[r2SCAN] Fe5Ga2Sb2 (P42/m, tetragonal): maximum on-site magnetic moment = 2.84 Bohr magnetons, μ0M = 1.01 T, magnitude of the spin polarization at the Fermi level = 1 %, energy of the lowest non-ferromagnetic order relative to the ferromagnetic state = 13 meV per magnetic atom
[r2SCAN] Gd2O3 (R-3c): maximum on-site magnetic moment = 6.85 Bohr magnetons, μ0M = 0.00 T, energy of the lowest non-ferromagnetic order relative to the ferromagnetic state = -5 meV per magnetic atom